Calculated properties

compound & system & functional & remark & thermodynamically stable charge state for E$_F$ at the Al$_{0.25}$Ga$_{0.75}$N valence band maximum [e] & q(E$_F$ = E$_{CBM}$), Al$_{0.25}$Ga$_{0.75}$N [e] \\
\hline
a Ga dangling bond (backed by three N) with added Cl near the interface of Si3N4 on the polar faces of Al0.25Ga0.75N & 0.6 Å into the Al0.25Ga0.75N from interface 1, the metal face, (0001), of Al0.25Ga0.75N against Si3N4 & DFT (r2SCAN) & one site in one model; shallow levels aren't counted; a lower structure may be missing; the passivant also bonds to other atoms; the carrier is trapped on other atoms nearby & 1 & 0.00 \\